Sn3ReS6Se2 (space group Pm, #6) / rev-vdW-DF2 / magnetic moment per atom 0.07 μB per atom
Ru5Co3PtNi (space group P4mm) / LDA / magnetic moment per atom 0.21 μB per atom
Ga2Mn5Ge (space group I-4m2, #119), +1% biaxial strain in the (001) plane / PBEsol (remark: not the ground state) / magnetic moment per atom 0.00 μB per atom
Ni4Co (space group I4/m, #87), +1.5% shear strain between [110] and [001] / HSE06 / magnetic moment per atom 1.05 μB per atom
FeCo3Ni4 (space group Immm) / PBEsol / magnetic moment per atom 1.24 μB per atom
MnFeGe (space group P63/mmc), at 3 GPa / OFR2 / magnetic moment per atom 0.90 μB per atom
Co4Cu5Pt (space group P3m1, #156) / HSE06 / magnetic moment per atom 0.75 μB per atom
Al4Ni2CoW (space group P4/mmm, #123) / HSEsol / magnetic moment per atom 0.23 μB per atom